Computed values

LAK on r2SCAN geometries gives a Ga atom (bonded to 4 O at 1.79 to 1.88 Å) in a-Ga2O3 (defect-free, melt-quenched sample 8) (remark: such values missed their lab check; a learned potential made the glass; the sign means little, as η is near 1) a ⁷¹Ga quadrupolar coupling constant C_Q of 12.6 MHz.
LAK on r2SCAN geometries predicts that a Ga atom (bonded to 4 O and 1 H; to 4 O without the defect; 1.99 Å from the defect) at an O vacancy holding one H (charge +1; as H on metal; the missing O was bonded to 2 Ga and 1 Zn; nearest metals Ga at 1.6 Å, Zn at 2.4 Å, Ga at 2.4 Å, Ga at 3.1 Å and Ga at 3.1 Å) in a-Ga-Zn-O (cation ratio Ga:Zn = 2:1) (remark: such values missed their lab check; a learned potential made the glass) has a ⁷¹Ga quadrupolar coupling constant C_Q of 28.3 MHz.
r²SCAN predicts that a Ga atom (bonded to 5 O; 3.31 Å from the defect) at interstitial H (charge -1; as H on metal; nearest metals Ga at 1.6 Å, In at 2.0 Å, Ga at 2.7 Å, In at 2.7 Å and Ga at 3.3 Å) in a-In-Ga-O (cation ratio In:Ga = 1:1) (remark: such values missed their lab check; a learned potential made the glass; usually not the lowest form at this charge) has a ⁷¹Ga quadrupolar coupling constant C_Q of 11.9 MHz and a quadrupolar asymmetry of 0.51.
LAK on r2SCAN geometries predicts that a Ga atom (bonded to 5 O at 1.86 to 2.17 Å) in a-In-Ga-O (cation ratio In:Ga = 1:5) (defect-free, melt-quenched sample 4) (remark: such values missed their lab check; a learned potential made the glass) has a ⁷¹Ga quadrupolar coupling constant C_Q of 34.6 MHz.
LAK on r2SCAN geometries gives a Ga atom (bonded to 4 O at 1.84 to 1.90 Å) in amorphous In-Ga-Zn-O (In:Ga:Zn = 2:1:2) (defect-free, melt-quenched sample 5) (remark: such values missed their lab check; a learned potential made the glass) a ⁷¹Ga quadrupolar coupling constant C_Q of 23.2 MHz.
LAK on r2SCAN geometries predicts that a Ga atom (neighbours O at 1.86, 1.88, 1.93 and 2.17 Å; H at 1.63 Å; nearest metal Zn at 2.89 Å; 1.63 Å from the defect) at an O vacancy holding one H (charge -1; as H on metal; the missing O was bonded to 1 In, 1 Ga and 2 Zn; nearest metals Zn at 1.6 Å, Zn at 1.8 Å, Ga at 2.2 Å, In at 2.3 Å and Zn at 2.6 Å) in amorphous In-Ga-Zn-O (In:Ga:Zn = 1:3:6) (remark: such values missed their lab check; a learned potential made the glass; it may ionize in a larger cell; metals trap two of the electrons, and in HSE06 such forms are almost never as stable as charge +1) has a ⁷¹Ga quadrupolar coupling constant C_Q of -12.0 MHz and a quadrupolar asymmetry of 0.63.
r2SCAN with semicore states gives a Ga atom (bonded to 5 O at 1.85 to 2.33 Å) in amorphous In-Ga-Zn-O (In:Ga:Zn = 2:3:1) (defect-free, melt-quenched sample 4) (remark: such values missed their lab check; a learned potential made the glass; the sign means little, as η is near 1) a ⁷¹Ga quadrupolar coupling constant C_Q of -17.2 MHz.
r2SCAN with semicore states predicts that a Ga atom (bonded to 4 O at 1.82 to 1.85 Å) in a-Ga-Zn-O (cation ratio Ga:Zn = 5:1) (defect-free, melt-quenched sample 4) (remark: such values missed their lab check; a learned potential made the glass; the sign means little, as η is near 1) has a ⁷¹Ga quadrupolar coupling constant C_Q of 8.0 MHz.
r2SCAN with semicore states gives a Ga atom (bonded to 4 O at 1.81 to 1.87 Å) (the 3rd highest in coupling of 3 such) in a-Ga-Zn-O (cation ratio Ga:Zn = 1:1) (defect-free, melt-quenched sample 8) (remark: such values missed their lab check; a learned potential made the glass) a ⁷¹Ga quadrupolar coupling constant C_Q of 10.3 MHz.
r²SCAN predicts that a Ga atom (bonded to 4 O; 3.45 Å from the defect) at an O vacancy (charge +2; the missing O was bonded to 2 Ga and 1 Zn; nearest metals Ga at 2.3 Å, Zn at 2.4 Å, Ga at 2.6 Å, Ga at 3.5 Å and Ga at 3.6 Å) in amorphous In-Ga-Zn oxide (In:Ga:Zn = 1:4:1) (remark: such values missed their lab check; a learned potential made the glass) has a ⁷¹Ga quadrupolar coupling constant C_Q of -20.0 MHz and a quadrupolar asymmetry of 0.89.
LAK on r2SCAN geometries gives a Ga atom (bonded to 3 O; to 4 O without the defect; 2.41 Å from the defect) at an O vacancy holding one H (charge +1; as H on metal; the missing O was bonded to 2 Ga and 1 Zn; nearest metals Ga at 1.7 Å, Zn at 2.1 Å, Ga at 2.4 Å, Zn at 3.5 Å and Zn at 3.6 Å) in amorphous In-Ga-Zn-O (In:Ga:Zn = 1:1:2) (remark: such values missed their lab check; a learned potential made the glass) a ⁷¹Ga quadrupolar coupling constant C_Q of 60.1 MHz.
r²SCAN gives a Ga atom (bonded to 4 O; 3.72 Å from the defect) at interstitial H (charge -1; as a hydroxyl; nearest metals Ga at 2.3 Å, Zn at 2.6 Å, In at 2.7 Å, Ga at 2.7 Å and Ga at 3.0 Å) in amorphous In-Ga-Zn-O (In:Ga:Zn = 3:2:1) (remark: such values missed their lab check; a learned potential made the glass; it may ionize in a larger cell; metals trap two of the electrons, and in HSE06 such forms are almost never as stable as charge +1) a ⁷¹Ga quadrupolar coupling constant C_Q of 23.6 MHz and a quadrupolar asymmetry of 0.59.